compound, case, theory, remark, Bader charge of Ir (ground state) [e], "Bader charge of Ir (with the core hole, counting its charge) [e]"
"Ir(111), with a quarter layer of O in fcc hollows (2×2)", "surface Ir atom (bonded to 9 Ir, and to I of the adsorbate; 1.2 Å below the adsorbate-free surface's top heavy atom) beside intact adsorbed HI, coverage 0.98 per nm²", r²SCAN on r²SCAN+rVV10 geometries, "at best metastable, as a reacted form is lower", -0.08, -0.23